Computed values

Q: What does r2SCAN give for Bi1 Li3 O4 (Pmn2$_1$)?
A: The net magnetization is 0.00 μB per atom.

Q: What does r2SCAN give for Ni5Zn2Sb (Cmmm)?
A: The net magnetization is 0.00 μB per atom.

Q: What does r2SCAN give for C1 Sn1 Zr3 (Pm$\bar{3}$m)?
A: The net magnetization is 0.00 μB per atom.

Task: estimate the r2SCAN result for Hf2 N2 S1 (Immm).
Answer: net magnetization 0.00 μB per atom

Task: estimate the r²SCAN+rVV10 result for Fe13 Ge2 (P$\bar{1}$).
Answer: net magnetization 2.21 μB per atom

Task: estimate the r2SCAN result for Ba1 O1 Se1 Zn1 (P6$_3$mc).
Answer: net magnetization 0.00 μB per atom

Q: What does r²SCAN+rVV10 give for Ca2Sn3O8 (C2/m)?
A: The net magnetization is 0.00 μB per atom.

Q: What does r²SCAN+rVV10 give for Ca1 P2 Sr2 (Cmc2$_1$)?
A: The net magnetization is 0.00 μB per atom.

Q: What does r2SCAN give for La2FeO6 (P-1)?
A: The net magnetization is 0.00 μB per atom.

Q: What does r²SCAN+rVV10 give for La2ZnSb4 (P-4m2)?
A: The net magnetization is 0.00 μB per atom.

Task: estimate the r2SCAN result for Bi2 O2 Sr2 Te3 (C2/m).
Answer: net magnetization 0.00 μB per atom

Task: estimate the r2SCAN result for rhombohedral aluminium carbide.
Answer: net magnetization 0.00 μB per atom

Q: What does optB86b-vdW give for potassium magnesium carbonate (R$\bar{3}$m)?
A: The net magnetization is 0.00 μB per atom.

Task: estimate the r2SCAN result for Mg4ZnSe5 (R3m).
Answer: net magnetization 0.00 μB per atom

Task: estimate the r²SCAN+rVV10 result for MgHgSe2 (Pmn21).
Answer: net magnetization 0.00 μB per atom

Task: estimate the r²SCANh result for Hg1 Mg1 O2 (R$\bar{3}$m).
Answer: net magnetization 0.00 μB per atom